{"compound": "zinc-blende ZnS", "space_group": "#216", "system": "sulfur monovacancy complexed with hydrogen in an interstitial position, charge +1, C2v symmetry, local vibrational mode: the 3rd highest of 3, a bend or wag of H across its bonds to Zn and Zn", "method": "r2SCAN meta-GGA", "harmonic wavenumber [cm^-1]": 626, "harmonic vibrational frequency (64-site supercell, single k-point) [cm^-1]": 631, "harmonic wavenumber with deuterium substituted for the hydrogen atom of the defect [cm^-1]": 449}
{"compound": "β-Si3N4(0001) functionalized with NH2 at 6.0/nm² and NH at 6.0/nm²", "system": "band of the Si-N stretch of NH2 bonded to Si (mixed with the motion of the slab's own bonds; 3 modes per cell) at the reacting site after the step N-H* + Hf(MeCp)2Me(OMe) → N-Hf(MeCp)2(OMe)* + CH4, 1.5 nm² cell", "method": "r²SCAN+rVV10", "remark": "such values missed their lab check in r2SCAN+rVV10; the product may have lower forms", "intensity-weighted mean harmonic frequency [cm^-1]": 855, "harmonic frequency with H replaced by D [cm^-1]": 811}
{"compound": "wurtzite AlN", "space_group": "#186", "system": "gallium dopant on an aluminum site complexed with a native nitrogen interstitial, charge +1, Cs symmetry, local vibrational mode: the only one, mainly a stretch of N-N", "method": "r2SCAN meta-GGA", "harmonic wavenumber [cm^-1]": 1512, "ν̃_harm (¹⁴N → ¹⁵N at the defect's N) [cm^-1]": 1486, "harmonic frequency with ¹⁵N substituted for ¹⁴N at an N site 1.27 Å from the defect N atom [cm^-1]": 1488}
{"compound": "cubic Y2O3", "space_group": "Ia-3", "system": "Ge on Y's site next to Si on Y's site, charge 0, C1 symmetry, local vibrational mode: the 2nd highest of 4, mainly a stretch of O-Si", "method": "RPBE at r²SCAN's lattice", "remark": "its lab check passed, but had no case like this", "harmonic wavenumber [cm^-1]": 764}
{"compound": "bare Ru(0001)", "system": "band of the C-H stretch of CH3 bonded to N (the 6th highest in wavenumber of 7 such; 4 modes per cell) at the reacting site after the step Ta(NMe2)5 → Ta(NMe2)4* + NMe2*, 1.0 nm² cell", "method": "GGA-PBEsol", "remark": "such values missed their lab check in r2SCAN+rVV10; another conformer than in r2SCAN+rVV10; the product may have lower forms", "intensity-weighted mean harmonic frequency [cm^-1]": 2545}
{"compound": "α-cristobalite SiO2(101) slab bearing 4.9 single silanols (≡Si-OH) per square nanometer of surface", "system": "band of the bend of CH bonded to two C and Ir (the 4th highest in wavenumber of 8 such; one mode per cell) at the reacting site after the step O-H* + Ir(EtCp)(cod) → O-Ir(cod)* + EtCpH (cod = 1,5-cyclooctadiene), 1.6 nm² cell", "method": "rev-vdW-DF2", "remark": "such values missed their lab check in r2SCAN+rVV10; the product may have lower forms", "harmonic wavenumber [cm^-1]": 1000}
{"compound": "hydroxylated m-HfO2(-111) with 2.3 terminal and 2.3 bridging OH groups per nm²", "system": "band of the Hf-O stretch of OH bonded to two Hf (the lower in wavenumber of 2 such; one mode per cell) at the reacting site after the step O-H* + HfCl4 → O-HfCl3* + HCl, 1.3 nm² cell", "method": "GGA-PBEsol", "remark": "such values missed their lab check in r2SCAN+rVV10; the product may have lower forms; less sure, as it couples to atoms that were held", "harmonic wavenumber [cm^-1]": 425}
{"compound": "bare Si(100), with buckled dimers (p(2×2))", "system": "band of the Hf-Cl stretch of Cl bonded to Hf (the higher in wavenumber of 2 such; one mode per cell) at the reacting site before the step HfCl3* → HfCl2* + Cl* (earlier: HfCl4 dissociates at its bond to Cl), 1.2 nm² cell", "method": "r²SCAN+rVV10", "harmonic wavenumber [cm^-1]": 392}